First-principles data

According to PET-OMat-S (machine-learned potential), Mn₂PtW (P4/mmm) (-0.8% uniaxial strain along [110]) has a strain energy Es of 0.133 meV/atom and a σ (uniaxial, tension positive) of -0.253 GPa.
According to DFT-r2SCAN, Ag₄Br₅Na (I4/mmm) (-1.6% biaxial strain in the (001) plane) has a strain energy Es of 2.674 meV/atom and an average in-plane stress (tensile positive) of -1.147 GPa.
According to PET-OMat-S (machine-learned potential), hexagonal gadolinium(III) oxide (-1.2% biaxial strain in the (10-10) plane) has a strain energy Es of 1.370 meV/atom and an average in-plane stress (tensile positive) of -1.283 GPa.
According to SevenNet-0 (machine-learned potential), CFKO₃Sr (P6̄m2) (-2% biaxial strain in the (0001) plane) has a strain energy Es of 4.539 meV/atom and an average in-plane stress (tensile positive) of -2.294 GPa.
At the DFT-PBEsol level, NaCl-type strontia (-2.4% uniaxial strain along [111]) shows a strain energy Es of 4.220 meV/atom and a σ (uniaxial, tension positive) of -3.147 GPa.
According to DFT-PBEsol, ordered Sc₀.₆Al₀.₄N (R3̄m) (+1% biaxial strain in the (0001) plane) has a strain energy Es of 3.353 meV/atom and an average in-plane stress (tensile positive) of 5.274 GPa.
At the non-SCC DFTB (tight binding) level, alpha-cristobalite SiO2 (P41212) (+2% biaxial strain in the (100) plane, other dimensions held) shows a strain energy Es of 1.613 meV/atom and an average in-plane stress (tensile positive) of 0.946 GPa.
At the SOGGA level, SrLaO4 (Cm) (+2.25% biaxial strain in the (100) plane) shows a strain energy Es of 3.821 meV/atom and an average in-plane stress (tensile positive) of 1.807 GPa.
According to MACE-MPA-0 (machine-learned potential), CoIrV (P6₃/mmc) (-0.75% biaxial strain in the (0001) plane) has a strain energy Es of 2.425 meV/atom and an average in-plane stress (tensile positive) of -4.193 GPa.
According to HSE06+D3(BJ), Pt₃S₅Te (Cm) (+3% uniaxial strain along [010], other dimensions held) has a strain energy Es of 11.89 meV/atom and a σ (uniaxial, tension positive) of 6.791 GPa.
According to PET-OMat-S (machine-learned potential), BaBeCaSb₂ (Cmc2₁) (+1.6% biaxial strain in the (100) plane) has a strain energy Es of 2.960 meV/atom and an average in-plane stress (tensile positive) of 0.979 GPa.
At the DFT-PBEsol level, cuprite dicopper oxide (+1% biaxial strain in the (110) plane) shows a strain energy Es of 0.247 meV/atom and an average in-plane stress (tensile positive) of 0.327 GPa.
At the DFT-r2SCAN level, ordered Hg₀.₅Cd₀.₅Se₀.₇₅Te₀.₂₅ (Pm) (-0.75% biaxial strain in the (100) plane) shows a strain energy Es of 0.846 meV/atom and an average in-plane stress (tensile positive) of -0.589 GPa.
According to DFT (LDA), zincblende cadmium selenide (+3% uniaxial strain along [110]) has a strain energy Es of 3.528 meV/atom and a σ (uniaxial, tension positive) of 1.366 GPa.
According to DFT-PBEsol, chalcopyrite ZnGeP2 (I-42d) (+0.5% biaxial strain in the (110) plane) has a strain energy Es of 0.551 meV/atom and an average in-plane stress (tensile positive) of 0.892 GPa.
According to DFT-PBEsol, TaP (I41md) (+1.6% biaxial strain in the (001) plane, other dimensions held) has a strain energy Es of 12.93 meV/atom and an average in-plane stress (tensile positive) of 8.224 GPa.
According to DFT-PBEsol, Cs₂K₂P₂Zn (R3̄m) (+1.5% biaxial strain in the (11-20) plane, other dimensions held) has a strain energy Es of 1.922 meV/atom and an average in-plane stress (tensile positive) of 0.534 GPa.
According to DFT-r2SCAN, Cl₂HfI₄K₂ (C2/m) (+1.2% uniaxial strain along [001]) has a strain energy Es of 0.334 meV/atom and a σ (uniaxial, tension positive) of 0.230 GPa.
According to MACE-MPA-0 (machine-learned potential), β-tellurium trioxide (-4.5% biaxial strain in the (11-20) plane) has a strain energy Es of 48.49 meV/atom and an average in-plane stress (tensile positive) of -15.18 GPa.
According to DFT-PBEsol, TiSi2C3 (P3m1) (-3% uniaxial strain along [0001]) has a strain energy Es of 12.59 meV/atom and a σ (uniaxial, tension positive) of -11.83 GPa.
At the PET-OMAD-S (machine-learned potential) level, zinc(II) oxide (+1.6% biaxial strain in the (11-20) plane, other dimensions held) shows a strain energy Es of 5.693 meV/atom and an average in-plane stress (tensile positive) of 4.709 GPa.
At the DFT-r2SCAN level, AgCNS (Pnnm) (+1.5% biaxial strain in the (001) plane) shows a strain energy Es of 0.863 meV/atom and an average in-plane stress (tensile positive) of 0.478 GPa.
According to DFT-PBEsol, BeGeN2 (I-42d) (+1.6% biaxial strain in the (100) plane) has a strain energy Es of 4.525 meV/atom and an average in-plane stress (tensile positive) of 5.192 GPa.
At the SG4 level, CsCl-type AlPd (+2.4% biaxial strain in the (001) plane) (remark: doubtful: the k-mesh, or the interpolation on it, may be too coarse) shows a strain energy Es of 5.510 meV/atom and an average in-plane stress (tensile positive) of 3.591 GPa.